Simulation summary

| Formula | System | Functional | Remark | Result |
|---|---|---|---|---|
| aqueous reaction of water with the Sc2O3 model cluster Sc(OH)F(H2O)-OSc(OH)2(H2O) that breaks the Sc–O bond | 3 further explicit waters, in pure water, hydrolysis | PBE0-D3(BJ)/SMD//B3LYP-D4 | this method missed its lab check; the metal has fewer neighbors than in many solids, so may react far more easily than its film; the metal may hold too few waters; ωB97M-V's barriers on metals are below measured ones; forms with a further bridge, which can be much lower, were left out | Gibbs energy barrier at 25 °C (largest rise from the reactants or any minimum reached first) 36.1 kJ/mol; log10 of the Eyring rate per bond in s⁻¹ (25 °C, in pure water) 6.5 |
| the gas-phase reaction CH3C(O)OH + cyclo[NHSiH2NHSiH2] → CH3C(O)OSiH2NHSiH2NH2 | second reactant: a molecular model of a silazane ring of two Si; surface modeled: silicon nitride | ωB97M-V//ωB97X-D3(BJ) | not checked against measurements; a structure keeps a stray imaginary mode | activation enthalpy at 298 K (from separated reactants, singlet path) -25.5 kJ/mol |
| an O vacancy in amorphous In-Zn oxide (In:Zn = 2:1) | mean over samples | HISS + transition-state theory with r2SCAN prefactors | a learned potential made the glass; not checked against measurements | activation energy of the defect's diffusivity (charge +2, 100 to 400 °C) 1.26 eV |
| the gas-phase dissociation Al(CF3)Cl2⁺ → Al(CF3)Cl⁺ (rearranged) + Cl | - | ωB97M-V//ωB97X-D3(BJ) | not checked against measurements | dissociation energy at 0 K 0.84 eV |